Simulation summary

IrFe [C2/m] | r2SCAN | mean Bader charge on iron atoms 0.66 e | mean Bader charge on iridium atoms -0.66 e
Ba2PaVO6 [Fm-3m] | r2SCAN | mean Bader charge on barium atoms 1.58 e | mean Bader charge on protactinium atoms 2.83 e | mean Bader charge on vanadium atoms 1.96 e | mean Bader charge on oxygen atoms -1.32 e
Ag7Sb9O25 [R3m] | r2SCAN | mean Bader charge on silver atoms 0.67 e | mean Bader charge on antimony atoms 2.99 e | mean Bader charge on oxygen atoms -1.27 e
AuBaSb$_2$ [Cmcm] | r²SCAN+rVV10 | mean Bader charge on barium atoms 1.33 e | mean Bader charge on gold atoms -0.76 e | mean Bader charge on antimony atoms -0.28 e
ZnAuPd$_6$ [C2/m] | r2SCAN | mean Bader charge on palladium atoms -0.07 e | mean Bader charge on gold atoms -0.17 e | mean Bader charge on zinc atoms 0.58 e
C$_{11}$H$_{19}$Cl$_2$NO$_3$RuS$_2$ [P$\bar{1}$] | r²SCAN+rVV10 | mean Bader charge on chlorine atoms -0.63 e
Al$_3$Zn$_4$Sc$_2$ [Cmce] | r2SCAN | mean Bader charge on scandium atoms 1.47 e | mean Bader charge on zinc atoms -1.20 e | mean Bader charge on aluminum atoms 0.63 e
Al$_{11}$CrY [C2/m] | r2SCAN | mean Bader charge on yttrium atoms 1.58 e | mean Bader charge on chromium atoms -0.88 e | mean Bader charge on aluminum atoms -0.06 e
ZnRuY$_2$ [P4/mmm] | r2SCAN | mean Bader charge on yttrium atoms 1.50 e | mean Bader charge on ruthenium atoms -1.85 e | mean Bader charge on zinc atoms -1.16 e
RhW$_3$V$_4$ [Pmmm] | r2SCAN | mean Bader charge on vanadium atoms 0.84 e | mean Bader charge on tungsten atoms -0.70 e | mean Bader charge on rhodium atoms -1.29 e
Al$_2$Zn$_3$Cu$_4$ [P$\bar{3}$m1] | r2SCAN | mean Bader charge on copper atoms -0.73 e | mean Bader charge on zinc atoms 0.02 e | mean Bader charge on aluminum atoms 1.42 e
C$_{16}$H$_{16}$N$_2$O$_{10}$Zn [P1] | r²SCAN+rVV10 | mean Bader charge on nitrogen atoms -1.34 e | mean Bader charge on hydrogen atoms 0.26 e | mean Bader charge on zinc atoms 1.39 e | mean Bader charge on carbon atoms 0.60 e | mean Bader charge on oxygen atoms -1.26 e
Ga$_5$Pd$_5$Ca$_2$ [Pmmm] | r2SCAN | mean Bader charge on calcium atoms 1.43 e | mean Bader charge on palladium atoms -0.70 e | mean Bader charge on gallium atoms 0.13 e
BaMgZn2 [Pnma] | r2SCAN | mean Bader charge on barium atoms 1.14 e | mean Bader charge on magnesium atoms 1.19 e | mean Bader charge on zinc atoms -1.17 e
PtSrP [Pmc2$_1$] | r2SCAN | mean Bader charge on strontium atoms 1.43 e | mean Bader charge on platinum atoms -0.78 e | mean Bader charge on phosphorus atoms -0.65 e
InRu$_2$Y$_2$ [Immm] | r2SCAN | mean Bader charge on yttrium atoms 1.59 e | mean Bader charge on ruthenium atoms -1.45 e | mean Bader charge on indium atoms -0.28 e
V3CrC [C2/m] | r2SCAN | mean Bader charge on vanadium atoms 0.82 e | mean Bader charge on chromium atoms -0.57 e | mean Bader charge on carbon atoms -1.88 e
AgTi$_6$Sb$_2$ [P$\bar{6}$2m] | r2SCAN | mean Bader charge on titanium atoms 1.01 e | mean Bader charge on silver atoms -2.23 e | mean Bader charge on antimony atoms -1.91 e
Al$_2$SrH$_8$ [C2/m] | r2SCAN | mean Bader charge on strontium atoms 1.60 e | mean Bader charge on aluminum atoms 2.30 e | mean Bader charge on hydrogen atoms -0.78 e
SnAl$_3$V$_{12}$ [Pmmm] | r2SCAN | mean Bader charge on vanadium atoms 0.20 e | mean Bader charge on aluminum atoms -0.37 e | mean Bader charge on tin atoms -1.32 e
Re$_6$Cs$_4$Se$_{13}$ [C2/c] | r²SCAN+rVV10 | mean Bader charge on cesium atoms 0.80 e | mean Bader charge on rhenium atoms 0.75 e | mean Bader charge on selenium atoms -0.59 e
ZrSc$_2$Ba$_3$O$_9$ [P$\bar{3}$m1] | r2SCAN | mean Bader charge on barium atoms 1.58 e | mean Bader charge on scandium atoms 2.09 e | mean Bader charge on zirconium atoms 2.62 e | mean Bader charge on oxygen atoms -1.28 e
Bi$_2$PdTi$_6$ [P$\bar{6}$2m] | r2SCAN | mean Bader charge on titanium atoms 1.00 e | mean Bader charge on palladium atoms -2.53 e | mean Bader charge on bismuth atoms -1.73 e
Eu$_2$KSi$_4$O$_{10}$F [P2$_1$/c] | r2SCAN | mean Bader charge on potassium atoms 0.89 e | mean Bader charge on europium atoms 1.66 e | mean Bader charge on silicon atoms 3.33 e | mean Bader charge on oxygen atoms -1.67 e | mean Bader charge on fluorine atoms -0.84 e